Calculated properties

According to r2SCAN, a free-standing (100) slab, 0.73 nm thick, of cubic AlPt (space group No. 198) (6-atomic-layer slab, both surfaces Al/Pt-terminated and cut 0.92 Å above the next Al/Pt layer, ordered O adlayer on the top surface at 4.2 atoms/nm²) (remark: this method missed its lab check on elements' work functions) has an average work function of the top and bottom surfaces of 4.93 eV.
According to r2SCAN+rVV10, initially clean Pd(100) after adsorption of 6.6 Cl atoms per nm² (1.21 nm² supercell) (remark: its electronic state is in doubt; r2SCAN+rVV10's magnetism here may be an artefact; this method missed its lab check on level shifts) has a work function Φ of 5.68 eV and a change in work function from the unmodified surface of 0.55 eV.
At the PBEsol on rescaled r2SCAN geometries level, a free-standing 0.84 nm diameter [001] nanowire of RhSi (space group Pnma) (26 atoms per repeat, as Rh13Si13) (remark: this method missed its lab check on elements' work functions; partly reconstructed from the ideal cut) shows a work function of 4.71 eV.
According to r2SCAN, a free-standing (0001) slab, 1.76 nm thick, of hexagonal niobium disilicide (space group No. 180) (8-atomic-layer-thick film) (remark: this method missed its lab check on elements' work functions) has a work function of 4.00 eV.